formula  space group  system  theory  remark  result
the aqueous cleavage of the Si-Si bond of SiH2-Si on an edge of a ten-atom cage cut from silicon and capped with H, as on a (100) face (a cluster model of silicon) by F⁻ with NH4⁺  -  3 further explicit waters, etchant at 1 mol/L, its parts already together, associative path  LC-ωPBE-D3(BJ)/SMD//B3LYP-D4  this method missed its lab check  largest free energy barrier at 25 °C measured from the reactants or any preceding minimum 119.7 kJ/mol; common logarithm of the transition-state theory (TST) rate per bond per second with 1 molar pre-associated etchant at 25 °C -8.2
hydroxylated m-HfO$_2$($\bar{1}$11) with 2.3 terminal OH, 2.3 bridging OH and 2.3 H$_2$O per nm²  -  surface Hf atom (bonded to 6 O; 2.3 Å below the adsorbate-free surface's top heavy atom) beside intact adsorbed Hf(NMe2)4, coverage 0.76 × 10¹⁴ cm⁻²  r2SCAN ΔSCF on r2SCAN+rVV10 geometries  its lab check passed, but had no case like this; at best metastable, as a reacted form is lower; a bond of the surface opens; less sure for a transition metal in a compound  Hf 4f7/2 binding energy shift relative to the substrate peak 0.05 eV; initial-state component of the Hf 4f7/2 binding energy shift with respect to the substrate line 0.04 eV; final-state contribution to the Hf 4f7/2 core-level shift relative to the substrate peak 0.01 eV
In on Al's site near the interface of Al2O3 on As-terminated In0.5Ga0.5As(001)  -  0.4 Å into the amorphous Al$_2$O$_3$ from interface 1, the upper (001) face of In$_{0.5}$Ga$_{0.5}$As terminated in arsenic, at a site bonded to 4 oxygen atoms  r2SCAN  one site in one model; one charge is only metastable; the glass itself may hold the carrier; includes a wider rearrangement of the stack; not converged with the cell's size; the same calculation in HSE06 missed its lab check  trap energy E$_T$ − E$_V$ for the 0/-1 transition, with respect to the In$_{0.5}$Ga$_{0.5}$As valence band 0.41 eV; trap energy E$_T$ − E$_V$ for the -1/-2 transition, with respect to the In$_{0.5}$Ga$_{0.5}$As valence band -0.03 eV
β-Ga$_2$O$_3$  No. 12  defect pair of a Fe-on-Ga substitution and a Zr-on-Ga substitution, charge +1, spin 5/2, on the Ga site with 6 O at a mean 2.00 Å and the Ga site with 6 O at a mean 2.00 Å, about C1 symmetry, nucleus: O with 3 Ga at 1.87 to 2.10 Å and 1 Fe at 2.05 Å, 2.05 Å from the atom with the most spin  r2SCAN on HSE06 geometries  -  ¹⁷O quadrupolar coupling constant C$_Q$ -2.49 MHz; net unpaired spin inside the atomic Voronoi polyhedron 0.099 electrons
hydroxylated monoclinic ZrO$_2$ ($\bar{1}$11) facet with 4.5 μ-OH groups per nm²  -  surface Zr atom (bonded to 7 O and H; 1.2 Å below the adsorbate-free surface's top heavy atom) beside intact adsorbed SiH2(NHtBu)2, coverage 0.75 × 10¹⁴ cm⁻²  PBEsol ΔSCF on r2SCAN+rVV10 geometries  its lab check passed, but had no case like this; its calibration, in a metal, may not carry over; a bond of the surface opens; less sure for a transition metal in a compound  Zr 3d5/2 BE (vs. E$_{vac}$ of the adsorbate-free surface, one-point calibration to experiment) 186.08 eV
cubic CdTe  -  Re-on-Cd substitution, spin magnetic moments of 1 and 0 μB in charge states +2 and +1, respectively  HSE06  such values missed their lab check  full width at half maximum of the emission band at 0 K for electron capture at charge +2 0.12 eV
SiO$_2$ on (1$\bar{1}$00)-oriented GaN  -  O atom (bonded to 1 Si at 1.65 Å and 2 Ga at 1.91 to 2.19 Å; 4.8 Å from the defect's centre; 0.8 Å into the amorphous SiO2 from the interface) at an N vacancy (charge +3; 3.4 Å into the GaN from the interface) in a stack  HSE06 ΔSCF  atoms' shifts narrowly missed their lab check; one small model of the interface; not converged with the cell's size  O 1s XPS peak shift toward higher binding energy from the average position inside the amorphous SiO$_2$ before the defect is introduced 0.72 eV
amorphous oxide with a metal composition of In:Ga:Zn = 5:1:3  -  O atom (bonded to 2 In and 1 Zn; 3.08 Å from the defect) at an O vacancy (charge +2; the missing O was bonded to 2 In and 2 Zn; nearest metals Zn at 2.4 Å, In at 2.6 Å, Zn at 2.6 Å, In at 2.7 Å and In at 3.3 Å)  LAK on r2SCAN geometries  such values missed their lab check; a learned potential made the glass; includes a lasting rearrangement of the glass  ¹⁷O quadrupole coupling constant (C_Q) 4.59 MHz